compound, symmetry, functional, remark, m_h* (harmonic average over directions) [m_0]
ScInW2O8, "P-3m1, #164", DFT-PBEsol, doubtful, 1.668